DFT results

Task: estimate the r²SCAN result for a Mn interstitial defect ($\mathrm{Mn_{i}}$) in zincblende ZnS (remark: a lower state may be missing).
Answer: unpaired electrons (charge +2) 5, unpaired electrons (charge +1) 4, unpaired electrons (charge 0) 3, local moment on the Mn atom (charge +2, in its PAW sphere) 4.18 μB, local moment on the Mn atom (charge +1, in its PAW sphere) 3.70 μB and local moment on the Mn atom (charge 0, in its PAW sphere) 3.01 μB